Computed values

## TiAu4 (I4/m), +0.8% biaxial strain in the (110) plane
DFT-r2SCAN results
theoretical VBM–CBM gap: 0.00 eV

## Zn3Hg2Te5 (R3m)
DFT (LDA) results
theoretical VBM–CBM gap: 0.26 eV